We ran PET-OMat-S (machine-learned potential) on CoHfInTi [#99] and found that its cell volume per atom is 17.5 Å3/atom.